Simulation summary

Formula, Space group, Case, Method, Result
RhVAs, No. 62, "double counting: fixed, kelvin: 600", "PBEsol+DMFT at 600 K with a fixed double counting, paramagnetic", "paramagnet's gap by DMFT 0.0 eV; mass enhancement by DMFT 3.0; electronic heat capacity coefficient γ by DMFT, per formula unit 27.5 mJ/(mol K²); paramagnet's largest lasting local moment along one axis by DMFT 1.4 μB; largest instantaneous local moment along one axis by DMFT 2.30 μB"
RhK2As2, No. 63, -, GGA-PBEsol, volume 26.3 Å³ per atom
Cr2Al3Co3O12, No. 148, -, r2SCAN+U, shear modulus 146.5 GPa; Young's modulus 365 GPa
Cu3PSeS3, No. 7, -, r2SCAN+rVV10, formation energy -0.33 eV per atom